The band of the rock of CH3 bonded to N (the 2nd highest in wavenumber of 3 such; 2 modes per cell) at the reacting site after the step SiMe3(NMe2) → SiMe3* + NMe2* on bare Ag(111) (1.2 nm² cell) was studied in r2SCAN+rVV10 (remark: not checked against measurements; the product may have lower forms), where its integrated IR absorption intensity per cell, polarised along the surface normal equals 0.1 km/mol. A C atom (in C5H2F6O2; bonded to O and 2 C, and to O of the surface) of reacted hexafluoroacetylacetone (enol) (turned into C5H3F6O3 (with OH from the slab, on Ge)) on (OH + H)/Ge(100)-(2×1) (one pair per dimer, all OH on one side of the row) (coverage = 0.78/nm2) was studied in PBEsol ΔSCF on r2SCAN+rVV10 geometries (remark: not checked against measurements; other products may be lower), where its ΔEB(C 1s) vs. C bonded to O and 2 C in Hhfac(g) (heavy-neighbor distances 1.23, 1.43 and 1.54 Å) equals -1.33 eV. the cleavage of the Si–H bond in Si(SiH₃)₂F-H (Si cluster model) by aqueous NH₂O⁻ (explicit solvation by 3 further H2O, 1 mol dm⁻³ etchant, by an associative mechanism) was studied in ωB97M-V/SMD//B3LYP-D4 (remark: this method missed its lab check), where its gas-phase ΔEel part of the activation Gibbs energy at 25 °C equals 97.5 kJ/mol, its implicit-solvent correction to the activation free energy at 25 °C equals -14.7 kJ/mol, its ZPE correction to the activation free energy at 25 °C equals -10.7 kJ/mol, its thermal enthalpy contribution to ΔG‡ at 25 °C equals -3.3 kJ/mol and its ΔG‡ − ΔH‡ at 25 °C (entropic term, −TΔS‡) equals 8.4 kJ/mol. As_Sn in zinc orthostannate (P4₁22) (chemical potentials referenced to the elemental phases) was studied in r2SCAN with HSE06 band edges (remark: not checked against measurements), where its midgap formation energy equals 0.91 eV and its thermodynamically stable charge state at EF = E_VBM + Eg/2 equals 1 e. Within HSE06 on r2SCAN geometries, a Ga atom (bonded to 4 O at 1.80 to 1.90 Å) (the higher in coupling of 2 such) in amorphous gallium-zinc oxide (1:2 Ga:Zn) (quenched structure 5, no defects) (remark: such values missed their lab check; a learned potential made the glass) is found to have a ⁷¹Ga NMR quadrupolar coupling parameter C_Q of -11.0 MHz. Within r2SCAN on HSE06 geometries, Al on Zr's site next to Y on Zr's site in monoclinic ZrO2 (P21/c) (charge -1, spin 1/2, about C1 symmetry, nucleus: O with 1 Al at 1.89 Å, 1 Zr at 2.17 Å and 1 Y at 2.57 Å, with the most spin) (remark: this charge is never the stable one) is found to have a ¹⁷O quadrupole coupling constant of -8.78 MHz and a spin density integrated over the atom's Voronoi cell of 0.535 electrons. Within r2SCAN ΔSCF on r2SCAN+rVV10 geometries, a surface O atom (bonded to H and Hf, and to Ga of the adsorbate; donating an H bond to O; level with the adsorbate-free surface's top heavy atom) beside intact adsorbed GaCl3 on hydroxylated (1̄11) surface of monoclinic HfO₂ with 2.3 terminal and 2.3 bridging OH groups per nm² (coverage = 0.76/nm2) (remark: its lab check passed, but had no case like this) is found to have a binding energy Eb of the oxygen 1s level with respect to the vacuum level of the surface without adsorbates (calibrated to one measured line) of 537.10 eV, a ΔEB(O 1s) relative to the substrate line of 1.90 eV, an initial-state component of the O 1s binding energy shift with respect to the substrate line of 0.90 eV and a ΔBE_final(O 1s) vs. substrate peak of 1.00 eV. Lu on W's site in free-standing monolayer 2H-WS2 was studied in r2SCAN+rVV10 (remark: such values missed their lab check), where its (-2/-1) defect level above the top of the valence band equals 1.95 eV, its (-2/-1) defect level below the bottom of the conduction band equals 0.03 eV and its position of the -1/-2 defect transition level relative to E_vac equals -4.01 eV.